Computed values

At the DFT-LDA level, wurtzite AlN doped with Si (6.25% of cation sites), charge-compensated by cation vacancies (2.08% of cation sites) ((0001) film at -1% biaxial strain, one quasi-random Al44Si3N48 cell, single domain) (remark: the same calculation in r2SCAN+rVV10 missed its lab check) shows a piezoelectric constant d33,f of a clamped film (along its normal) of 3.80 pm/V.
At the r2SCAN+rVV10 level, Ca-Ti co-doped wurtzite GaN with 16.7% Ca and 16.7% Ti on the cation sites ((0001) film at +2% biaxial strain, one quasi-random Ga32Ca8Ti8N48 cell, single domain) (remark: this method missed its lab check) shows a piezoelectric constant d33,f of a clamped film (along its normal) of 7.11 pm/V.